{"compound": "melt-quenched amorphous InGaZnO4 (quench rate 270 K/ps)", "system": "O atom (bonded to 3 In and 1 Ga; 3.26 Å from the defect) at interstitial H (charge -1; as a hydroxyl; nearest metals Ga at 2.5 Å, Zn at 2.6 Å, Zn at 2.7 Å, In at 2.7 Å and Zn at 2.8 Å)", "method": "r2SCAN meta-GGA", "remark": "not checked against measurements; a learned potential made the glass; it may ionize in a larger cell; metals trap two of the electrons, and in HSE06 such forms are almost never as stable as charge +1; includes a lasting rearrangement of the glass; without the cell's charged background, about 0.2 eV higher per unit of positive charge; with the core hole its sign may differ", "O 1s binding energy shift without final-state effects, relative to the O average in the defect-free film [eV]": -0.16, "change in the atom's initial-state O 1s binding energy on introducing the defect [eV]": 0.15}
{"compound": "amorphous multicomponent oxide with In, Ga and Zn cations in a mole ratio of 5:1:6", "system": "O atom (bonded to 4 In; 2.90 Å from the defect) at interstitial H (charge +1; as a hydroxyl; nearest metals Zn at 2.5 Å, Zn at 2.6 Å, In at 2.7 Å, In at 3.0 Å and Zn at 3.3 Å)", "method": "r2SCAN meta-GGA", "remark": "not checked against measurements; a learned potential made the glass; without the cell's charged background, about 0.2 eV higher per unit of positive charge; with the core hole its sign may differ", "O 1s binding energy shift without final-state effects, relative to the O average in the defect-free film [eV]": 0.15, "change in the atom's initial-state O 1s binding energy on introducing the defect [eV]": 0.15}
{"compound": "amorphous multicomponent oxide with In, Ga and Zn cations in a mole ratio of 2:3:1", "system": "O atom (bonded to 2 In and 1 Ga; 3.20 Å from the defect) at an O vacancy holding one H (charge +1; as H on metal; the missing O was bonded to 1 In and 2 Ga; nearest metals Ga at 2.0 Å, In at 2.0 Å, Ga at 2.4 Å, Ga at 3.5 Å and Zn at 3.5 Å)", "method": "r2SCAN meta-GGA", "remark": "not checked against measurements; a learned potential made the glass; without the cell's charged background, about 0.2 eV higher per unit of positive charge; with the core hole its sign may differ", "O 1s binding energy shift without final-state effects, relative to the O average in the defect-free film [eV]": 0.04, "change in the atom's initial-state O 1s binding energy on introducing the defect [eV]": 0.04}
{"compound": "amorphous multicomponent oxide with In, Ga and Zn cations in a mole ratio of 2:1:2", "system": "O atom (bonded to 2 Ga and 1 Zn; 3.02 Å from the defect) at an O vacancy holding two H (charge 0; as two H on metals; the missing O was bonded to 1 In, 1 Ga and 2 Zn; nearest metals Zn at 2.0 Å, Zn at 2.0 Å, Ga at 2.5 Å, In at 2.8 Å and Zn at 3.1 Å)", "method": "r2SCAN meta-GGA", "remark": "not checked against measurements; a learned potential made the glass; includes a lasting rearrangement of the glass; with the core hole its sign may differ", "O 1s binding energy shift without final-state effects, relative to the O average in the defect-free film [eV]": 0.16, "change in the atom's initial-state O 1s binding energy on introducing the defect [eV]": -0.25}